Crystal	System	Functional	Remark	Electron-impact TICS at 100 eV [Å²]	Electron-impact TICS at 200 eV [Å²]	Electron-impact TICS at 500 eV [Å²]	Electron-impact TICS at 1000 eV [Å²]
gaseous HBr	name: hydrogen bromide	binary-encounter-Bethe (BEB) theory on G0W0 levels//ωB97X-D3(BJ)	not checked against measurements	4.34	3.23	1.80	1.07
gaseous NiI2	name: nickel diiodide	binary-encounter-Bethe (BEB) theory on G0W0 levels//ωB97X-D3(BJ)	not checked against measurements	12.8	9.94	5.93	3.66
gaseous Mg(NCO)2	name: bis(isocyanato)magnesium	binary-encounter-Bethe (BEB) theory on G0W0 levels//ωB97X-D3(BJ)	not checked against measurements	11.6	9.67	5.91	3.64
gaseous MeOH	name: methanol	binary-encounter-Bethe (BEB) theory on G0W0 levels//ωB97X-D3(BJ)	not checked against measurements	5.10	4.22	2.56	1.57
gaseous AuCl	name: gold monochloride	binary-encounter-Bethe (BEB) theory on G0W0 levels//ωB97X-D3(BJ)	not checked against measurements	9.98	8.00	4.76	2.90
gaseous SiO	name: silicon monoxide	binary-encounter-Bethe (BEB) theory on G0W0 levels//ωB97X-D3(BJ)	not checked against measurements	4.63	3.70	2.19	1.33
gaseous ZnCl2	name: zinc dichloride	binary-encounter-Bethe (BEB) theory on G0W0 levels//ωB97X-D3(BJ)	not checked against measurements	9.18	7.54	4.70	2.97
gaseous SiOF(OH)	name: fluoro(hydroxo)oxosilicon	binary-encounter-Bethe (BEB) theory on G0W0 levels//ωB97X-D3(BJ)	not checked against measurements	7.09	6.15	3.88	2.42
gaseous V(NtBu)F3	name: (tert-butylimido)trifluorovanadium	binary-encounter-Bethe (BEB) theory on G0W0 levels//ωB97X-D3(BJ)	not checked against measurements	19.2	16.4	10.2	6.35
gaseous OEt	name: ethoxyl radical	binary-encounter-Bethe (BEB) theory on G0W0 levels//ωB97X-D3(BJ)	not checked against measurements; a structure keeps a stray imaginary mode	7.18	5.89	3.54	2.17
gaseous MoH6	name: molybdenum hexahydride	binary-encounter-Bethe (BEB) theory on G0W0 levels//ωB97X-D3(BJ)	not checked against measurements	8.42	6.48	3.73	2.24
gaseous ICl	name: iodine monochloride	binary-encounter-Bethe (BEB) theory on G0W0 levels//ωB97X-D3(BJ)	not checked against measurements	8.06	5.97	3.31	1.96
gaseous P(CF3)3	name: tris(trifluoromethyl)phosphine	binary-encounter-Bethe (BEB) theory on G0W0 levels//ωB97X-D3(BJ)	not checked against measurements	17.2	15.8	10.5	6.69
gaseous Si(iPr)Cl3	name: trichloro(isopropyl)silane	binary-encounter-Bethe (BEB) theory on G0W0 levels//ωB97X-D3(BJ)	not checked against measurements	20.6	15.9	9.13	5.47
gaseous SnBr3I	name: tribromoiodotin	binary-encounter-Bethe (BEB) theory on G0W0 levels//ωB97X-D3(BJ)	not checked against measurements	19.5	14.3	7.87	4.64
gaseous WOF4(AsH3)	name: (arsine)tetrafluorooxotungsten	binary-encounter-Bethe (BEB) theory on G0W0 levels//ωB97X-D3(BJ)	not checked against measurements	14.7	12.8	8.09	5.07
gaseous HfCl3(NSi2H6)	name: trichloro(disilylamido)hafnium	binary-encounter-Bethe (BEB) theory on G0W0 levels//ωB97X-D3(BJ)	not checked against measurements	23.3	17.9	10.2	6.11
gaseous Sb(NCO)3	name: tris(isocyanato)antimony	binary-encounter-Bethe (BEB) theory on G0W0 levels//ωB97X-D3(BJ)	not checked against measurements	17.1	14.3	8.76	5.40
gaseous SnH3Cl	name: chlorotrihydridotin	binary-encounter-Bethe (BEB) theory on G0W0 levels//ωB97X-D3(BJ)	not checked against measurements	8.12	6.01	3.33	1.97
gaseous MoO2Cl2(SMe2)	name: dichloro(dimethyl sulfide)dioxomolybdenum	binary-encounter-Bethe (BEB) theory on G0W0 levels//ωB97X-D3(BJ)	not checked against measurements	23.5	18.7	11.0	6.70
gaseous SiOCl2	name: dichlorooxosilicon	binary-encounter-Bethe (BEB) theory on G0W0 levels//ωB97X-D3(BJ)	not checked against measurements	10.2	8.11	4.75	2.87
gaseous Nb(O)H3	name: trihydridooxoniobium	binary-encounter-Bethe (BEB) theory on G0W0 levels//ωB97X-D3(BJ)	not checked against measurements	7.44	6.00	3.58	2.19
gaseous COBr2	name: carbonyl bromide	binary-encounter-Bethe (BEB) theory on G0W0 levels//ωB97X-D3(BJ)	not checked against measurements	10.6	8.28	4.81	2.90
gaseous SnF2Br2	name: dibromodifluorotin	binary-encounter-Bethe (BEB) theory on G0W0 levels//ωB97X-D3(BJ)	not checked against measurements	12.5	10.1	5.99	3.66